Simulation summary

| Crystal | Space group | Case | Theory | Density of electronic states g(E) within roughly 0.2 eV on either side of the Fermi level [states/eV per atom] |
|---|---|---|---|---|
| In3AuTi4 | P4/mmm, No. 123 | (110) face, 8.3 Å thin film | r2SCAN meta-GGA | 1.220 |